Computed values

Compound  Case  Theory  Remark  Bader atomic charge q(Ir) in the electronic ground state [e]  Bader charge of Ir with the core hole (hole charge included) [e]
(2×2) phase of fcc-site O on Ir(111) at 1/4 ML coverage  surface Ir atom (bonded to H and 9 Ir; 1.2 Å below the adsorbate-free surface's top heavy atom) beside intact adsorbed SiH3(NEt2), coverage 0.98 × 10¹⁴ cm⁻²  r²SCAN on r²SCAN+rVV10 geometries  at best metastable, as a reacted form is lower  -0.04  -0.20